{"formula": "HfNi", "sg": "#227", "xc": "r2SCAN meta-GGA", "net magnetic moment μ [μB/atom]": 0.0}